Computed values

La4N3 [R-3m] by r2SCAN+D4 => bulk modulus 72 GPa
Ti3Ni4Ga2 [R-3m] by r²SCAN => bulk modulus 158 GPa
Fe2O9P2Sr [No. 62] by r2SCAN+U => bulk modulus 91 GPa
Zr2Zn3Al intermetallic [No. 166] by r²SCAN => bulk modulus 116 GPa
Sc5Sb4Te [I4/m] by r2SCAN+rVV10 => bulk modulus 72 GPa
CoRu5Al6 intermetallic [No. 65] by r²SCAN => bulk modulus 205 GPa
FeMoO4 (iron molybdenum oxide) [No. 2] by r2SCAN+rVV10 => bulk modulus 99 GPa
Rb3Sn4 intermetallic [No. 71] by r²SCAN => bulk modulus 17 GPa
CMgN2 [No. 122] by r²SCAN => bulk modulus 61 GPa
CuSn4S8 (copper tin sulfide) [No. 216] by r²SCAN => bulk modulus 58 GPa
Hf5Sn2 intermetallic [No. 166] by r²SCAN => bulk modulus 114 GPa
SrCu4In2 intermetallic [No. 140] by r²SCAN => bulk modulus 77 GPa